DFT results

Sr-Ca-Ga compound SrCaGa4 [F-43m, no. 216]
functional: HISS
bulk modulus: 49 GPa

cesium rubidium magnesium bromide (CsRb2MgBr5) [Immm, no. 71]
functional: MACE-MPA-0 (machine-learned potential)
bulk modulus: 13 GPa